crystal  space group  system  method  formation enthalpy [eV]
Zr8CN7  #123  neutral oxygen in an interstitial position (O_i), 32-atom cell, from the pure elements  r2SCAN  -0.38